Calculated properties

According to r²SCAN, Lu1 O24 Y15 (No. 5) has an elastic constant (C44) of 76.1 GPa, an elastic constant (C55) of 55.7 GPa, an elastic constant (C66) of 74.2 GPa, an elastic constant (C15) of 0.1 GPa, an elastic constant (C25) of 0.0 GPa and an elastic constant (C35) of -0.1 GPa.

At the r²SCAN level, YBO2Te (Cmc21) shows an elastic constant (C11) of 113 GPa, an elastic constant (C12) of 13.0 GPa, an elastic constant (C13) of 13.8 GPa, an elastic constant (C22) of 54.8 GPa, an elastic constant (C23) of 22.2 GPa and an elastic constant (C33) of 173 GPa.

At the r²SCAN level, Ag3 Ge3 P6 Sn2 (No. 217) shows an elastic constant (C11) of 102 GPa, an elastic constant (C12) of 54.4 GPa and an elastic constant (C44) of 49.1 GPa.

According to r²SCAN, Ca4BiPO (I4mm) has an elastic constant (C11) of 112 GPa, an elastic constant (C12) of 30.1 GPa, an elastic constant (C13) of 25.1 GPa, an elastic constant (C33) of 94.0 GPa, an elastic constant (C44) of 35.0 GPa and an elastic constant (C66) of 42.8 GPa.

At the r²SCAN level, Ge3 O8 Si1 (No. 154) shows an elastic constant (C11) of 67.5 GPa, an elastic constant (C12) of 22.4 GPa, an elastic constant (C13) of 25.1 GPa, an elastic constant (C33) of 112 GPa, an elastic constant (C44) of 39.9 GPa and an elastic constant (C14) of -2.8 GPa.

According to r²SCAN, CdZnSeS (R3m) has an elastic constant (C11) of 90.2 GPa, an elastic constant (C12) of 41.5 GPa, an elastic constant (C13) of 41.5 GPa, an elastic constant (C33) of 117 GPa, an elastic constant (C44) of 18.8 GPa and an elastic constant (C14) of -8.4 GPa.

At the r²SCAN and PBEsol+U level, NiGaCr4S8 (F-43m) shows an elastic constant (C11) of 155 GPa, an elastic constant (C12) of 63.0 GPa and an elastic constant (C44) of 52.3 GPa.

According to r²SCAN+rVV10 and r²SCAN, chalcopyrite-ordered InGaAs2 has an elastic constant (C11) of 101 GPa, an elastic constant (C12) of 50.6 GPa, an elastic constant (C13) of 50.7 GPa, an elastic constant (C33) of 98.1 GPa, an elastic constant (C44) of 48.2 GPa and an elastic constant (C66) of 48.1 GPa.

According to PBEsol+U, Cu1 O8 V3 (No. 8) has an elastic constant (C46) of 2.6 GPa.

At the r²SCAN level, Mg1 P2 (No. 96) shows an elastic constant (C11) of 81.4 GPa, an elastic constant (C12) of 48.3 GPa, an elastic constant (C13) of 43.0 GPa, an elastic constant (C33) of 93.6 GPa, an elastic constant (C44) of 24.8 GPa and an elastic constant (C66) of 37.3 GPa.

According to r²SCAN+U and HSE06, F7 Mn1 Sc1 (No. 4) has an elastic constant (C44) of 46.6 GPa, an elastic constant (C55) of 17.9 GPa, an elastic constant (C66) of 91.8 GPa, an elastic constant (C15) of 8.6 GPa, an elastic constant (C25) of 1.7 GPa and an elastic constant (C35) of 11.4 GPa.

At the PBEsol+U level, Mg1 Nb3 O8 (No. 8) shows an elastic constant (C44) of 28.5 GPa, an elastic constant (C55) of 37.6 GPa, an elastic constant (C66) of 39.3 GPa, an elastic constant (C15) of 0.8 GPa, an elastic constant (C25) of -1.1 GPa and an elastic constant (C35) of 11.8 GPa.

According to r²SCAN, wurtzite boron monoarsenide (No. 186) has an elastic constant (C11) of 345 GPa, an elastic constant (C12) of 53.9 GPa, an elastic constant (C13) of 21.3 GPa, an elastic constant (C33) of 389 GPa and an elastic constant (C44) of 116 GPa.

According to r²SCAN, CaB2C6 (Fmm2) has an elastic constant (C11) of 643 GPa, an elastic constant (C12) of 1.5 GPa, an elastic constant (C13) of 102 GPa, an elastic constant (C22) of 131 GPa, an elastic constant (C23) of 1.8 GPa and an elastic constant (C33) of 639 GPa.

According to r²SCAN and HSE06, B1 Ba1 Cu1 La1 O5 (No. 100) has an elastic constant (C11) of 250 GPa, an elastic constant (C12) of 89.4 GPa, an elastic constant (C13) of 61.1 GPa, an elastic constant (C33) of 165 GPa, an elastic constant (C44) of 45.6 GPa and an elastic constant (C66) of 68.8 GPa.

At the r²SCAN level, Cd2Ge2AsP3 (C2) shows an elastic constant (C46) of 0.6 GPa.

At the r²SCAN+rVV10 and r²SCAN level, Al2 As3 In1 (No. 9) shows an elastic constant (C46) of -11.9 GPa.

According to r²SCAN and HSE06, Ag2 Ge1 Mn1 S4 (No. 82) has an elastic constant (C11) of 76.0 GPa, an elastic constant (C12) of 55.6 GPa, an elastic constant (C13) of 54.8 GPa, an elastic constant (C33) of 73.1 GPa, an elastic constant (C44) of 18.8 GPa and an elastic constant (C66) of 25.0 GPa.

At the r²SCAN level, BaBe(PO4)F (Cc) shows an elastic constant (C44) of 48.4 GPa, an elastic constant (C55) of 34.9 GPa, an elastic constant (C66) of 37.8 GPa, an elastic constant (C15) of -0.9 GPa, an elastic constant (C25) of -0.7 GPa and an elastic constant (C35) of 1.6 GPa.

According to r²SCAN+rVV10 and r²SCAN, mercury monoxide (No. 154) has an elastic constant (C11) of 67.1 GPa, an elastic constant (C12) of 31.1 GPa, an elastic constant (C13) of 36.5 GPa, an elastic constant (C33) of 76.9 GPa, an elastic constant (C44) of 16.1 GPa and an elastic constant (C14) of 5.7 GPa.

At the r²SCAN+rVV10 and r²SCAN level, rhombohedral perovskite cesium tribromogermanate shows an elastic constant (C11) of 29.1 GPa, an elastic constant (C12) of 7.7 GPa, an elastic constant (C13) of 9.6 GPa, an elastic constant (C33) of 20.6 GPa, an elastic constant (C44) of 12.3 GPa and an elastic constant (C14) of 4.2 GPa.

According to r²SCAN+U and HSE06, Ca3 Mo2 O7 (No. 9) has an elastic constant (C44) of 93.1 GPa, an elastic constant (C55) of 67.7 GPa, an elastic constant (C66) of 67.5 GPa, an elastic constant (C15) of 6.3 GPa, an elastic constant (C25) of -4.2 GPa and an elastic constant (C35) of -1.8 GPa.

According to r²SCAN+rVV10 and r²SCAN, Al1 Ga1 Te4 Zn1 (No. 82) has an elastic constant (C16) of 0.4 GPa.

According to r²SCAN, F7 Sm1 Zr1 (No. 4) has an elastic constant (C46) of 2.8 GPa.